| compound | space group | case | functional | result |
|---|---|---|---|---|
| calcium magnesium tungstate | P2_1/c, monoclinic | - | HSE | median optical transition energy 9.828 eV |
| Al5As3P2 | I-4m2, tetragonal | at 4 GPa | RS-DDH | median optical transition energy 5.702 eV |
| Cs2MgCdAg2S4 | C222 | on the lattice of Cs2MgZnAg2S4 | r²SCAN | median optical transition energy 6.287 eV |
| BiIn2LaSe4 | P2/m, monoclinic | +2.4% isotropic strain within the (010) plane | AM05 | median optical transition energy 2.732 eV |
| CaO8P2Ti | C2/m, monoclinic | +1.2% isotropic strain within the (100) plane | GGA-PBEsol | median optical transition energy 8.064 eV; strain energy per atom 1.797 meV atom⁻¹; mean in-plane stress σ∥ (positive = tensile) 2.268 GPa |
| MgO4SnZn | Cm, monoclinic | - | GGA-PBEsol | median optical transition energy 8.482 eV |
| S5Se2TeZn8 | P3m1, trigonal | +1.5% isotropic strain within the (0001) plane | GGA-PBEsol | median optical transition energy 5.432 eV; strain energy per atom 3.560 meV atom⁻¹; mean in-plane stress σ∥ (positive = tensile) 2.028 GPa |
| H6Rb3Rh | Fm-3m, cubic | at 3 GPa | AK13 | median optical transition energy 9.849 eV |